Computed values

As7 Cu20 N1 O40 (space group P1) by r2SCAN+U -> calculated bandgap 1.73 eV